Simulation summary

A Hf atom (in Cl2Hf; bonded to 2 Cl, and to 3 Ta of the surface) of reacted HfCl4 (split into Cl2Hf (on Ta) and 2 × Cl (on Ta)) on bare θ-TaN(0001), ending in Ta (1.12 nm⁻² coverage) was studied in r2SCAN+rVV10 (remark: the surface is metastable, as it has a lower form; other products may be lower), where its shortest bond length Hf-Cl equals 2.41 Å, its longest bond length Hf-Cl equals 2.47 Å, its shortest bond length Hf-Ta (to the surface) equals 2.77 Å, its longest bond length Hf-Ta (to the surface) equals 3.18 Å and its height above the adsorbate-free surface's top heavy atom equals 2.3 Å.